LDA predicts that RP Ca2HfO4 (Pbca phase, (001) film at a biaxial misfit strain of -2%, ideal RP parent-cell axes with a ≤ b) (remark: the same calculation in r2SCAN+rVV10 missed its lab check; r2SCAN+rVV10 missed a lab check of how strain shifts anatase's soft mode) has a polar soft-mode frequency ωSM along a of 81 cm-1, a b-axis soft-mode frequency of 81 cm-1, a soft TO mode frequency for E ∥ c of 198 cm-1, a fractional soft-mode contribution to ε_ion along a of 0.19, a relative contribution of the soft mode to the lattice dielectric constant along b of 0.19 and a soft-mode fraction of the ionic dielectric constant along c of 0.40.

GGA-PBEsol gives TiO2:Sc,H (rutile, 2 Sc_Ti + 2 H_i in 8 f.u.) (lowest-energy arrangement identified, zero stress, space group P1, ideal rutile cell setting with a ≤ b) (remark: the same calculation in r2SCAN+rVV10 missed its lab check; undoped rutile TiO2 comes out much too soft) a polar soft-mode frequency ωSM along a of 114 cm-1, a b-axis soft-mode frequency of 200 cm-1, a soft TO mode frequency for E ∥ c of 267 cm-1, a fractional soft-mode contribution to ε_ion along a of 0.15, a relative contribution of the soft mode to the lattice dielectric constant along b of 0.19 and a soft-mode fraction of the ionic dielectric constant along c of 0.37.

r2SCAN+rVV10 gives RP Sr5Ti4O13 ((001) film clamped to the lattice of SrRuO3, space group Ccc2, the ideal Ruddlesden-Popper cell's axes a ≤ b) (remark: this method missed its lab check; functionals disagree on whether it's polar; the cell is polar, so this may be a frozen ferroelectric's response; its symmetry isn't settled; r2SCAN+rVV10 missed a lab check of how strain shifts anatase's soft mode) a polar soft-mode frequency ωSM along a of 33 cm-1, a b-axis soft-mode frequency of 33 cm-1, a soft TO mode frequency for E ∥ c of 174 cm-1, a fractional soft-mode contribution to ε_ion along a of 0.62, a relative contribution of the soft mode to the lattice dielectric constant along b of 0.62 and a soft-mode fraction of the ionic dielectric constant along c of 0.16.

LDA predicts that anatase-type TiO2 with Ti-site co-doping by 2 In and 2 Sb per 8 formula units (lowest in energy of the arrangements tried, cell shape and volume relaxed, space group P2221, parent anatase cell axes with a ≤ b) (remark: the same calculation in r2SCAN+rVV10 missed its lab check) has a polar soft-mode frequency ωSM along a of 240 cm-1, a b-axis soft-mode frequency of 240 cm-1, a soft TO mode frequency for E ∥ c of 285 cm-1, a fractional soft-mode contribution to ε_ion along a of 0.18, a relative contribution of the soft mode to the lattice dielectric constant along b of 0.18 and a soft-mode fraction of the ionic dielectric constant along c of 0.13.

GGA-PBEsol gives perovskite SrTiO3 with 5 Zr for Ti in 8 formula units (one quasi-random cell, stress-free, space group P1, pseudocubic axes a ≤ b ≤ c) (remark: the same calculation in r2SCAN+rVV10 missed its lab check; the cell is polar, so this may be a frozen ferroelectric's response; omits the quantum motion that keeps real SrTiO3 non-polar) a polar soft-mode frequency ωSM along a of 116 cm-1, a b-axis soft-mode frequency of 53 cm-1, a soft TO mode frequency for E ∥ c of 53 cm-1, a fractional soft-mode contribution to ε_ion along a of 0.09, a relative contribution of the soft mode to the lattice dielectric constant along b of 0.10 and a soft-mode fraction of the ionic dielectric constant along c of 0.12.

LDA gives perovskite SrTiO3 with 1 Ti for Sr and 1 Sr vacancy in 4 formula units (lowest arrangement found, stress-free, space group P1, pseudocubic axes a ≤ b ≤ c) (remark: the same calculation in r2SCAN+rVV10 missed its lab check; omits the quantum motion that keeps real SrTiO3 non-polar) a polar soft-mode frequency ωSM along a of 315 cm-1, a b-axis soft-mode frequency of 216 cm-1, a soft TO mode frequency for E ∥ c of 353 cm-1, a fractional soft-mode contribution to ε_ion along a of 0.17, a relative contribution of the soft mode to the lattice dielectric constant along b of 0.12 and a soft-mode fraction of the ionic dielectric constant along c of 0.27.

GGA-PBEsol predicts that TiO2 (anatase, 16 f.u.) with 2 of the Ti sites occupied by Dy and 1 of the O sites vacant (lowest in energy of the arrangements tried, cell shape and volume relaxed, space group P1, parent anatase cell axes with a ≤ b) (remark: the same calculation in r2SCAN+rVV10 missed its lab check; the anatase cell is probably only metastable; functionals disagree on whether it's polar; the cell is polar, so this may be a frozen ferroelectric's response) has a polar soft-mode frequency ωSM along a of 237 cm-1, a b-axis soft-mode frequency of 248 cm-1, a soft TO mode frequency for E ∥ c of 302 cm-1, a fractional soft-mode contribution to ε_ion along a of 0.19, a relative contribution of the soft mode to the lattice dielectric constant along b of 0.16 and a soft-mode fraction of the ionic dielectric constant along c of 0.09.

r2SCAN+rVV10 predicts that RP Ba2HfO4 ((001) thin film, +2% in-plane biaxial strain, I4/mmm, ideal Ruddlesden-Popper setting with a ≤ b) (remark: this method missed its lab check; functionals give different space groups; r2SCAN+rVV10 missed a lab check of how strain shifts anatase's soft mode) has a polar soft-mode frequency ωSM along a of 91 cm-1, a b-axis soft-mode frequency of 91 cm-1, a soft TO mode frequency for E ∥ c of 143 cm-1, a fractional soft-mode contribution to ε_ion along a of 0.69, a relative contribution of the soft mode to the lattice dielectric constant along b of 0.69 and a soft-mode fraction of the ionic dielectric constant along c of 0.35.

GGA-PBEsol gives Al/F co-substituted rutile TiO2 (1 Ti-site Al and 1 O-site F per 8 f.u.) (lowest-energy configuration found, (101) film coherently strained to MoO2, space group P1, ideal rutile axes) (remark: the same calculation in r2SCAN+rVV10 missed its lab check; functionals disagree on how polar it is; for one orientation of the dopants; the cell is polar, so this may be a frozen ferroelectric's response; r2SCAN+rVV10 missed a lab check of how strain shifts anatase's soft mode; undoped rutile TiO2 comes out much too soft) a polar soft-mode frequency ωSM along a of 56 cm-1, a b-axis soft-mode frequency of 56 cm-1, a soft TO mode frequency for E ∥ c of 56 cm-1, a fractional soft-mode contribution to ε_ion along a of 0.35, a relative contribution of the soft mode to the lattice dielectric constant along b of 0.45 and a soft-mode fraction of the ionic dielectric constant along c of 0.23.

r2SCAN+rVV10 predicts that rutile TiO2 with 1 Al for Ti and 1 interstitial H in 8 formula units (lowest arrangement found, (110) film clamped to the lattice of RuO2, space group P1, the ideal rutile cell's axes a ≤ b) (remark: this method missed its lab check; the cell is polar, so this may be a frozen ferroelectric's response; r2SCAN+rVV10 missed a lab check of how strain shifts anatase's soft mode; undoped rutile TiO2 comes out much too soft) has a polar soft-mode frequency ωSM along a of 40 cm-1, a b-axis soft-mode frequency of 40 cm-1, a soft TO mode frequency for E ∥ c of 40 cm-1, a fractional soft-mode contribution to ε_ion along a of 0.41, a relative contribution of the soft mode to the lattice dielectric constant along b of 0.44 and a soft-mode fraction of the ionic dielectric constant along c of 0.17.

LDA predicts that perovskite SrHfO3 ((111) film at -2% biaxial strain, space group P21/c, pseudocubic axes a ≤ b ≤ c) (remark: the same calculation in r2SCAN+rVV10 missed its lab check; r2SCAN+rVV10 missed a lab check of how strain shifts anatase's soft mode) has a polar soft-mode frequency ωSM along a of 135 cm-1, a b-axis soft-mode frequency of 195 cm-1, a soft TO mode frequency for E ∥ c of 195 cm-1, a fractional soft-mode contribution to ε_ion along a of 0.14, a relative contribution of the soft mode to the lattice dielectric constant along b of 0.23 and a soft-mode fraction of the ionic dielectric constant along c of 0.23.

GGA-PBEsol predicts that perovskite SrTiO3:Hf (1 Hf_Ti per 4 f.u.) (stress-free, space group P1, pseudocubic axes a ≤ b ≤ c) (remark: the same calculation in r2SCAN+rVV10 missed its lab check; the cell is polar, so this may be a frozen ferroelectric's response; omits the quantum motion that keeps real SrTiO3 non-polar) has a polar soft-mode frequency ωSM along a of 90 cm-1, a b-axis soft-mode frequency of 92 cm-1, a soft TO mode frequency for E ∥ c of 45 cm-1, a fractional soft-mode contribution to ε_ion along a of 0.20, a relative contribution of the soft mode to the lattice dielectric constant along b of 0.17 and a soft-mode fraction of the ionic dielectric constant along c of 0.18.

r2SCAN+rVV10 predicts that a (001) superlattice of rutile TiO2 and GeO2 (5 and 1 cation planes in turn, stress-free, space group C2/m, the ideal rutile cell's axes a ≤ b) (remark: this method missed its lab check; undoped rutile TiO2 comes out much too soft) has a polar soft-mode frequency ωSM along a of 75 cm-1, a b-axis soft-mode frequency of 75 cm-1, a soft TO mode frequency for E ∥ c of 109 cm-1, a fractional soft-mode contribution to ε_ion along a of 0.23, a relative contribution of the soft mode to the lattice dielectric constant along b of 0.23 and a soft-mode fraction of the ionic dielectric constant along c of 0.57.

LDA gives the perovskite modification of CaTiO3 ((001) film, 0% biaxial epitaxial strain, Pnma, apc ≤ bpc) (remark: the same calculation in r2SCAN+rVV10 missed its lab check; r2SCAN+rVV10 missed a lab check of how strain shifts anatase's soft mode) a polar soft-mode frequency ωSM along a of 106 cm-1, a b-axis soft-mode frequency of 95 cm-1, a soft TO mode frequency for E ∥ c of 106 cm-1, a fractional soft-mode contribution to ε_ion along a of 0.26, a relative contribution of the soft mode to the lattice dielectric constant along b of 0.54 and a soft-mode fraction of the ionic dielectric constant along c of 0.70.

r2SCAN+rVV10 predicts that SrHfO3 (perovskite, 8 f.u.) with Al-for-Hf substitution (×1) and interstitial H (×1) (lowest-energy configuration found, zero stress, space group P1, pseudocubic axes with a ≤ b ≤ c) (remark: this method missed its lab check) has a polar soft-mode frequency ωSM along a of 264 cm-1, a b-axis soft-mode frequency of 70 cm-1, a soft TO mode frequency for E ∥ c of 70 cm-1, a fractional soft-mode contribution to ε_ion along a of 0.10, a relative contribution of the soft mode to the lattice dielectric constant along b of 0.10 and a soft-mode fraction of the ionic dielectric constant along c of 0.08.

GGA-PBEsol gives perovskite CaTiO3:Sn (1 Sn_Ti per 8 f.u.) (stress-free, space group P1, pseudocubic axes a ≤ b ≤ c) (remark: the same calculation in r2SCAN+rVV10 missed its lab check; functionals disagree on how polar it is; the cell is polar, so this may be a frozen ferroelectric's response) a polar soft-mode frequency ωSM along a of 74 cm-1, a b-axis soft-mode frequency of 83 cm-1, a soft TO mode frequency for E ∥ c of 74 cm-1, a fractional soft-mode contribution to ε_ion along a of 0.24, a relative contribution of the soft mode to the lattice dielectric constant along b of 0.21 and a soft-mode fraction of the ionic dielectric constant along c of 0.24.

GGA-PBEsol gives Er/F co-substituted anatase TiO2 with 1 Er on the Ti sublattice and 1 F on the O sublattice per 8 f.u. (stress-free Cm phase, most stable arrangement tested, ideal anatase frame with a ≤ b) (remark: the same calculation in r2SCAN+rVV10 missed its lab check; functionals disagree on whether it's polar; the cell is polar, so this may be a frozen ferroelectric's response) a polar soft-mode frequency ωSM along a of 125 cm-1, a b-axis soft-mode frequency of 32 cm-1, a soft TO mode frequency for E ∥ c of 253 cm-1, a fractional soft-mode contribution to ε_ion along a of 0.15, a relative contribution of the soft mode to the lattice dielectric constant along b of 0.48 and a soft-mode fraction of the ionic dielectric constant along c of 0.11.

r2SCAN+rVV10 gives perovskite-structured CaTiO3 with 1 vacancy on the Ca sublattice and 1 on the O sublattice per 8 f.u. (lowest-energy configuration found, zero stress, space group P1, pseudocubic axes with a ≤ b ≤ c) (remark: this method missed its lab check; functionals give different space groups; the cell is polar, so this may be a frozen ferroelectric's response) a polar soft-mode frequency ωSM along a of 97 cm-1, a b-axis soft-mode frequency of 237 cm-1, a soft TO mode frequency for E ∥ c of 94 cm-1, a fractional soft-mode contribution to ε_ion along a of 0.11, a relative contribution of the soft mode to the lattice dielectric constant along b of 0.13 and a soft-mode fraction of the ionic dielectric constant along c of 0.60.

r2SCAN+rVV10 predicts that perovskite SrTiO3:La,Al (1 La_Sr + 1 Al_Ti per 4 f.u.) (lowest arrangement found, (001) film clamped to the lattice of SrMoO3, space group P1, pseudocubic axes a ≤ b) (remark: this method missed its lab check; for one orientation of the dopants; the cell is polar, so this may be a frozen ferroelectric's response; r2SCAN+rVV10 missed a lab check of how strain shifts anatase's soft mode; omits the quantum motion that keeps real SrTiO3 non-polar) has a polar soft-mode frequency ωSM along a of 41 cm-1, a b-axis soft-mode frequency of 85 cm-1, a soft TO mode frequency for E ∥ c of 137 cm-1, a fractional soft-mode contribution to ε_ion along a of 0.25, a relative contribution of the soft mode to the lattice dielectric constant along b of 0.20 and a soft-mode fraction of the ionic dielectric constant along c of 0.19.

LDA gives the anatase phase of TiO2 (+3% biaxially strained (101) film, C2/m structure, axes as in the parent anatase cell) (remark: the same calculation in r2SCAN+rVV10 missed its lab check; r2SCAN+rVV10 missed a lab check of how strain shifts anatase's soft mode) a polar soft-mode frequency ωSM along a of 282 cm-1, a b-axis soft-mode frequency of 161 cm-1, a soft TO mode frequency for E ∥ c of 329 cm-1, a fractional soft-mode contribution to ε_ion along a of 0.65, a relative contribution of the soft mode to the lattice dielectric constant along b of 0.95 and a soft-mode fraction of the ionic dielectric constant along c of 0.96.

LDA gives Y/Cl co-substituted rutile TiO2 (1 Ti-site Y and 1 O-site Cl per 8 f.u.) (lowest-energy arrangement identified, zero stress, space group Cm (No. 8), axes of the ideal rutile cell with a ≤ b) (remark: the same calculation in r2SCAN+rVV10 missed its lab check; the cell is polar, so this may be a frozen ferroelectric's response; undoped rutile TiO2 comes out much too soft) a polar soft-mode frequency ωSM along a of 67 cm-1, a b-axis soft-mode frequency of 67 cm-1, a soft TO mode frequency for E ∥ c of 154 cm-1, a fractional soft-mode contribution to ε_ion along a of 0.42, a relative contribution of the soft mode to the lattice dielectric constant along b of 0.35 and a soft-mode fraction of the ionic dielectric constant along c of 0.16.

LDA gives a perovskite (SrTiO3)_8 cell with 1 O missing and Sc occupying 2 of the Ti positions (most stable configuration found, stress-free, Pm symmetry, pseudocubic setting (a ≤ b ≤ c)) (remark: the same calculation in r2SCAN+rVV10 missed its lab check; the cell is polar, so this may be a frozen ferroelectric's response; its symmetry isn't settled; omits the quantum motion that keeps real SrTiO3 non-polar) a polar soft-mode frequency ωSM along a of 71 cm-1, a b-axis soft-mode frequency of 20 cm-1, a soft TO mode frequency for E ∥ c of 84 cm-1, a fractional soft-mode contribution to ε_ion along a of 0.69, a relative contribution of the soft mode to the lattice dielectric constant along b of 0.69 and a soft-mode fraction of the ionic dielectric constant along c of 0.21.

GGA-PBEsol gives RP Ba4Zr3O10 (stress-free, space group Cmce, the ideal Ruddlesden-Popper cell's axes a ≤ b) (remark: the same calculation in r2SCAN+rVV10 missed its lab check; its symmetry isn't settled) a polar soft-mode frequency ωSM along a of 96 cm-1, a b-axis soft-mode frequency of 96 cm-1, a soft TO mode frequency for E ∥ c of 126 cm-1, a fractional soft-mode contribution to ε_ion along a of 0.37, a relative contribution of the soft mode to the lattice dielectric constant along b of 0.37 and a soft-mode fraction of the ionic dielectric constant along c of 0.46.

r2SCAN+rVV10 gives a perovskite (SrHfO3)_8 cell with 1 O missing and Sc occupying 2 of the Hf positions (most stable configuration found, stress-free, Pm symmetry, pseudocubic setting (a ≤ b ≤ c)) (remark: this method missed its lab check) a polar soft-mode frequency ωSM along a of 161 cm-1, a b-axis soft-mode frequency of 231 cm-1, a soft TO mode frequency for E ∥ c of 217 cm-1, a fractional soft-mode contribution to ε_ion along a of 0.16, a relative contribution of the soft mode to the lattice dielectric constant along b of 0.14 and a soft-mode fraction of the ionic dielectric constant along c of 0.16.

LDA gives oxygen-deficient La-doped rutile TiO2 (2 Ti-site La and 1 O vacancy in 8 f.u.) (lowest-energy configuration found, (101) film coherently strained to SnO2, space group P1, ideal rutile axes) (remark: the same calculation in r2SCAN+rVV10 missed its lab check; the rutile cell is probably only metastable; the rutile cell is partly reconstructed; for one orientation of the dopants; r2SCAN+rVV10 missed a lab check of how strain shifts anatase's soft mode; undoped rutile TiO2 comes out much too soft) a polar soft-mode frequency ωSM along a of 166 cm-1, a b-axis soft-mode frequency of 102 cm-1, a soft TO mode frequency for E ∥ c of 314 cm-1, a fractional soft-mode contribution to ε_ion along a of 0.16, a relative contribution of the soft mode to the lattice dielectric constant along b of 0.14 and a soft-mode fraction of the ionic dielectric constant along c of 0.09.

LDA gives a B1-SrO/B1-BaO (110) superlattice (2 and 1 cation planes in turn, stress-free, space group Immm, pseudocubic axes a ≤ b) (remark: the same calculation in r2SCAN+rVV10 missed its lab check) a polar soft-mode frequency ωSM along a of 67 cm-1, a b-axis soft-mode frequency of 67 cm-1, a soft TO mode frequency for E ∥ c of 134 cm-1, a fractional soft-mode contribution to ε_ion along a of 0.36, a relative contribution of the soft mode to the lattice dielectric constant along b of 0.36 and a soft-mode fraction of the ionic dielectric constant along c of 0.75.

GGA-PBEsol gives rutile TiO2 with 2 Zn for Ti and 4 Ta for Ti in 12 formula units (lowest arrangement found, stress-free, space group Cmm2, the ideal rutile cell's axes a ≤ b) (remark: the same calculation in r2SCAN+rVV10 missed its lab check; undoped rutile TiO2 comes out much too soft) a polar soft-mode frequency ωSM along a of 148 cm-1, a b-axis soft-mode frequency of 148 cm-1, a soft TO mode frequency for E ∥ c of 122 cm-1, a fractional soft-mode contribution to ε_ion along a of 0.54, a relative contribution of the soft mode to the lattice dielectric constant along b of 0.54 and a soft-mode fraction of the ionic dielectric constant along c of 0.17.

LDA gives rock-salt MgO with 2 Be for Mg in 16 formula units (one quasi-random cell, (001) film clamped to the lattice of NbN, space group P1, pseudocubic axes a ≤ b) (remark: the same calculation in r2SCAN+rVV10 missed its lab check; r2SCAN+rVV10 missed a lab check of how strain shifts anatase's soft mode) a polar soft-mode frequency ωSM along a of 174 cm-1, a b-axis soft-mode frequency of 149 cm-1, a soft TO mode frequency for E ∥ c of 511 cm-1, a fractional soft-mode contribution to ε_ion along a of 0.15, a relative contribution of the soft mode to the lattice dielectric constant along b of 0.13 and a soft-mode fraction of the ionic dielectric constant along c of 0.11.

GGA-PBEsol predicts that perovskite BaTiO3 ((001) film at -3% biaxial strain, space group P4mm, pseudocubic axes a ≤ b) (remark: the same calculation in r2SCAN+rVV10 missed its lab check; the cell is polar, so this may be a frozen ferroelectric's response; r2SCAN+rVV10 missed a lab check of how strain shifts anatase's soft mode) has a polar soft-mode frequency ωSM along a of 165 cm-1, a b-axis soft-mode frequency of 165 cm-1, a soft TO mode frequency for E ∥ c of 163 cm-1, a fractional soft-mode contribution to ε_ion along a of 0.95, a relative contribution of the soft mode to the lattice dielectric constant along b of 0.95 and a soft-mode fraction of the ionic dielectric constant along c of 0.51.

LDA gives the perovskite modification of NaTaO3 ((001) film at +3% biaxial strain, space group Cc, pseudocubic axes a ≤ b) (remark: the same calculation in r2SCAN+rVV10 missed its lab check; the cell is polar, so this may be a frozen ferroelectric's response; r2SCAN+rVV10 missed a lab check of how strain shifts anatase's soft mode; the soft mode is very sensitive to the pseudopotentials) a polar soft-mode frequency ωSM along a of 75 cm-1, a b-axis soft-mode frequency of 75 cm-1, a soft TO mode frequency for E ∥ c of 46 cm-1, a fractional soft-mode contribution to ε_ion along a of 0.37, a relative contribution of the soft mode to the lattice dielectric constant along b of 0.37 and a soft-mode fraction of the ionic dielectric constant along c of 0.36.

GGA-PBEsol gives Be-doped rock-salt MgO (1 Be replacing Mg in 16 formula units) (epitaxial (001) film, in-plane biaxial strain of +2%, monoclinic Cm, pseudocubic a ≤ b) (remark: the same calculation in r2SCAN+rVV10 missed its lab check; r2SCAN+rVV10 missed a lab check of how strain shifts anatase's soft mode) a polar soft-mode frequency ωSM along a of 343 cm-1, a b-axis soft-mode frequency of 343 cm-1, a soft TO mode frequency for E ∥ c of 400 cm-1, a fractional soft-mode contribution to ε_ion along a of 0.12, a relative contribution of the soft mode to the lattice dielectric constant along b of 0.12 and a soft-mode fraction of the ionic dielectric constant along c of 0.13.

r2SCAN+rVV10 gives a (111)-oriented SrTiO3/SrZrO3 perovskite superlattice (2 and 2 cation planes in turn, stress-free, space group Pc, pseudocubic axes a ≤ b ≤ c) (remark: this method missed its lab check; omits the quantum motion that keeps real SrTiO3 non-polar) a polar soft-mode frequency ωSM along a of 96 cm-1, a b-axis soft-mode frequency of 80 cm-1, a soft TO mode frequency for E ∥ c of 80 cm-1, a fractional soft-mode contribution to ε_ion along a of 0.31, a relative contribution of the soft mode to the lattice dielectric constant along b of 0.12 and a soft-mode fraction of the ionic dielectric constant along c of 0.12.